Q: What does DFT-LDA give for GaAlSb2 [P-4m2]?
A: The calculated band gap is 0.41 eV.

Task: estimate the r2SCAN meta-GGA result for Na3Y3Se5S [Cm, #8] (at 2 GPa).
Answer: maximum distance from Na to its first-shell neighbors 3.010 Å and volumetric strain -4.225 %

Task: estimate the DFT (PBEsol) result for NiAuSn6Bi2 [P2, #3].
Answer: formation energy per atom -0.10 eV per atom

Q: What does r²SCAN+D3(BJ) give for MgLiBi [F-43m, #216]?
A: The atomic volume is 22.3 Å³/atom.